Simulation summary

| Formula | Space group | Case | Theory | Remark | Result | experimental value |
|---|---|---|---|---|---|---|
| VInMgCl₆ | #149 | - | DFT (PBEsol) | - | θ_D from elastic constants 203.4 K | - |
| Cu₃Ni | #123 | point defect Li_Cu (next to 8 Cu and 4 Ni), substituted fraction x = 1/24 | r2SCAN+rVV10 | doubtful: it includes the strain energy of another functional's geometry | energy of substitution 0.07 eV | - |
| Al₃Ga₄P₃Sb₄ | #160 | - | optB88-vdW | doubtful: it includes the strain energy of another functional's geometry | ΔE_f -0.26 eV per atom | - |
| YCuPb | P63mc | (10-10) surface, 15.8 Å film | r2SCAN meta-GGA | - | calculated E_gap 0.00 eV | - |
| spinel germanium nitride | - | - | r2SCAN meta-GGA | - | cell length a 8.215 angstrom | a = 8.213 Å (γ, spinel) |
| Ga₂La₃Ge₄ | #12 | (110)-oriented surface, 12.0 Å thick film | PET-MAD-S 1.6 (machine-learned potential) | - | surface energy per unit area 0.79 J/m² | - |
| CsNaPb2Br6 | R3 | neutral Br vacancy (site 2 of 2), 30-atom cell | DFT (PBEsol) | - | total magnetization of the cell 1 μ_B; largest local spin magnetic moment μ_spin 0.255 μ_B | - |
| V₂MgCl₆ | #12 | 2D sheet, thickness of 2 layers | r2SCAN+D3(BJ) | not the ground state | cleavage energy 0.24 J/m² | - |
| zinc indium sulfide | - | neutral point defect Vac_Zn in a sheet, relative to the pure elements, supercell of 28 atoms | MACE-MPA-0 (machine-learned potential) | - | formation enthalpy 3.50 eV | - |
| ZnMgTe₂ | #122 | (110)-oriented surface, 6.7 Å thick film | HSE06 hybrid DFT | - | mean distance to the closest neighbouring atom 2.641 angstrom; film thickness t from the outermost nuclear positions 4.898 angstrom; minimum interatomic distance 2.582 angstrom | - |
| Al₂In₂PSb₃ | #35 | - | DFT (PBEsol) | - | aggregate shear-wave velocity V_S 2.350 km/s; θ_D from elastic constants 253.0 K | - |
| Rh₄Sc₅La | #123 | - | r2SCAN meta-GGA | - | ΔE_f -0.85 eV per atom | - |
| HfS₂Cl₂ | #12 | - | HSE06+D3(BJ) | - | strong-absorption onset (α = 10 μm⁻¹) 4.375 eV; reflectivity at 589 nm 15.52 %; n at 589 nm 2.300; absorption index k at 589 nm 0.000; n at 193 nm 2.756; absorption index k at 193 nm 1.356 | - |
| rhombohedral graphite (C) | R-3m | Se substituting for C, 1 in 50 | rVV10 | doubtful: a reported test of magnetic order or of stability may not show what is said of it | energy of substitution 5.61 eV | - |
| Cs2PdAuO4 | Amm2 | (010) surface, 5.2 Å film | HSE06 hybrid DFT | doubtful: it includes the strain energy of another functional's geometry | surface energy per unit area 0.11 J/m² | - |
| LiTaRuSi | F-43m | - | r2SCAN+SOC | - | atomic volume 13.6 Å3/atom | - |
| CuNb2Se6 | C2/m | - | r2SCAN+D3(BJ) | - | cell length a 12.60 angstrom; lattice constant b 3.386 angstrom; cell parameter along the c axis 10.49 angstrom; density 6.087 g/cc; mean distance to the closest neighbouring atom 2.486 angstrom; angle between the a and c axes of the conventional cell 118.1 deg | - |
| La2BiS | R-3m | Ba substituting for La, 1 in 14 | r2SCAN meta-GGA | - | energy of substitution 0.35 eV | - |
| Sn2GeSi2 | P1 | neutral Sn-on-Ge antisite (next to 2 Si and 2 Sn), 30-atom cell | optB86b-vdW | - | calculated width of the largest electronic gap close to E_F 0.270 eV; calculated energy gap between occupied and unoccupied states 0.270 eV | - |
| Zr₅BN₄ | #87 | neutral point defect Vac_Zr (next to 1 B and 5 N), supercell size: 30 atoms | HSE06 hybrid DFT | - | N(E) within ~0.4 eV of E_F 0.180 states/eV per atom | - |
| MoTiS₂Se₂ | #156 | - | HSE06+D3(BJ) | - | N(E) within ~0.4 eV of E_F 0.155 states/eV per atom | - |
| Pd₄Cr | - | slab cut parallel to the (001) plane, ~8 Å thick, outermost Cr replaced by V | DFT (PBEsol) | doubtful | net magnetization 0.31 Bohr magnetons per atom | - |
| Ni₃PtCo₄ | #51 | point defect Au_Ni (site 3 of 3), substituted fraction x = 1/12 | r2SCAN meta-GGA | - | cell length a 8.256 angstrom; lattice constant b 5.031 angstrom; cell parameter along the c axis 4.472 angstrom; mean distance between the dopant and its 12 nearest neighbours 2.628 angstrom; relative change in volume per atom 2.123 % | - |
| Ta3AsP2 | P-6m2 | S substituting for P, 1 in 8 | PET-OMAD-S (machine-learned potential) | - | energy of substitution -0.02 eV | - |